We ran DFT-r2SCAN on chromium(III) carbodiimide (Cr₂(CN₂)₃) (R3̄c, no. 167) and found that its calculated electronic band gap is 1.85 eV. We ran DFT-r2SCAN on cadmium selenocyanate (Cd(SeCN)₂) (P2₁/c, no. 14) and found that its crystal density is 3.64 g/cm³, its energy above the convex hull of competing phases is 398 meV/atom and its cohesive energy per atom is 4.24 eV atom⁻¹.